{"compound": "Rb₂SnBr₂Cl₄", "space_group": "I4/mmm", "method": "r2SCAN meta-GGA", "enthalpy of formation [eV/atom]": -1.7}
{"compound": "NaCdAs", "space_group": "Pnma", "method": "HSE06 hybrid DFT", "remark": "doubtful: it includes the strain energy of another functional's geometry", "enthalpy of formation [eV/atom]": -0.5}
{"compound": "ZrSn2S6", "space_group": "P-31m", "method": "PET-OMAD-S+D3(BJ) (machine-learned potential)", "enthalpy of formation [eV/atom]": -0.9}
{"compound": "IrCu", "space_group": "C2/m", "method": "HSE06 hybrid DFT", "remark": "doubtful: it includes the strain energy of another functional's geometry", "enthalpy of formation [eV/atom]": 0.2}
{"compound": "LiTaRuSi", "space_group": "F4̄3m", "method": "vdW-DF-cx", "remark": "doubtful: it includes the strain energy of another functional's geometry", "enthalpy of formation [eV/atom]": -0.5}
{"compound": "Sc₂RuIr", "space_group": "Fm3̄m", "method": "r2SCAN meta-GGA", "enthalpy of formation [eV/atom]": -0.9}
{"compound": "CsLi3Ta4S12", "space_group": "Im-3", "method": "HSE06 hybrid DFT", "enthalpy of formation [eV/atom]": -1.0}
{"compound": "BaSrUNiO6", "space_group": "F-43m", "method": "r2SCAN meta-GGA", "enthalpy of formation [eV/atom]": -2.9}
{"compound": "AgCuAu₂Sn₂", "space_group": "Cmme", "method": "BEEF-vdW", "remark": "doubtful: it includes the strain energy of another functional's geometry", "enthalpy of formation [eV/atom]": 0.0}
{"compound": "Nb5TiC6", "space_group": "C2/m", "method": "BEEF-vdW", "remark": "doubtful: it includes the strain energy of another functional's geometry", "enthalpy of formation [eV/atom]": -0.7}
{"compound": "In₃Ga₃STe₅", "space_group": "Cm", "method": "r2SCAN+D4", "remark": "doubtful: it includes the strain energy of another functional's geometry", "enthalpy of formation [eV/atom]": -0.5}
{"compound": "NbMo2SSe5", "space_group": "Cm", "method": "r2SCAN+rVV10", "remark": "doubtful: it includes the strain energy of another functional's geometry", "enthalpy of formation [eV/atom]": -0.9}